Simulation summary

Formula; Symmetry; Theory; Result
YbZn2; Imma; DFT-r2SCAN; "unscreened Drude plasma energy 4.02 eV; lowest of the three principal unscreened plasma energies 3.50 eV; ħω of the lowest plasmon 13.00 eV; −ε1/ε2 at 633 nm 0.62; total solar absorptance of an opaque surface 30 %; fraction of daylight transmitted by a 10-nm-thick film 26 %"
hexagonal LiCaSn; #187; DFT-r2SCAN; bulk modulus B 35 GPa